A neutral germanium vacancy (V_Ge) (site 2 of 2) in Hf2Ge [P-62m] (27-atom cell, Ge-rich) was studied in r2SCAN meta-GGA, where its formation energy E_f equals 4.1 eV.

Within SOGGA, a neutral aluminum vacancy (V_Al) (site 1 of 3) in InGa3Al3N7 [R3m] (42-atom cell, from the pure elements) (remark: doubtful: it includes the strain energy of another functional's geometry) is found to have a formation energy E_f of 8.9 eV.

Within r2SCAN meta-GGA, a neutral Ge vacancy (site 4 of 4) in La2FeGe4 [Amm2] (35-atom cell, from the pure elements) (remark: doubtful) is found to have a formation energy E_f of 1.4 eV.

A neutral bismuth vacancy (V_Bi) (11-fold site) in Mg8Pt2Bi3 [Cmmm] (26-atom cell, from the pure elements) was studied in r2SCAN meta-GGA, where its formation energy E_f equals 1.0 eV.

Within HSE06 hybrid DFT, a neutral hydrogen interstitial defect (H_i) in La3Ti4O12 [Amm2] (38-atom cell, from the pure elements) (remark: doubtful: it includes the strain energy of another functional's geometry) is found to have a formation energy E_f of 0.7 eV.

A neutral gold vacancy (V_Au) (8-fold site) in Au4AgZn2Al [R-3m] (32-atom cell, from the pure elements) was studied in HSE06 hybrid DFT (remark: doubtful: it includes the strain energy of another functional's geometry), where its formation energy E_f equals 0.6 eV.

Within PET-OMAD-S (machine-learned potential), a neutral hydrogen interstitial defect (H_i) in YRhGe [Pnma] (24-atom cell, from the pure elements) is found to have a formation energy E_f of -0.3 eV.

A neutral sulfur vacancy (V_S) (site 1 of 2) in Y8C3NS4 [R-3m] (32-atom cell, from the pure elements) was studied in AM05 (remark: doubtful: it includes the strain energy of another functional's geometry), where its formation energy E_f equals 4.8 eV.

A neutral S vacancy (next to 1 Cu and 3 Mn) in CuMn5S8 [F-43m] (28-atom cell, from the pure elements) was studied in HSE06 hybrid DFT (remark: doubtful: it includes the strain energy of another functional's geometry), where its formation energy E_f equals 0.9 eV.

Within r2SCAN meta-GGA, a neutral Cs-on-K antisite in Cs3KCl4 [Cmmm] (32-atom cell, from the pure elements) is found to have a formation energy E_f of -0.1 eV.

Within r2SCAN meta-GGA, a neutral Ga-on-Rh antisite in Sc3RuRh2Ga3 [P-62m] (27-atom cell, from the pure elements) is found to have a formation energy E_f of 0.5 eV.

Within HSE06 hybrid DFT, a neutral In-on-Te antisite in AgCuIn2Se2Te2 [C2] (32-atom cell, from the pure elements) (remark: doubtful: it includes the strain energy of another functional's geometry) is found to have a formation energy E_f of 2.0 eV.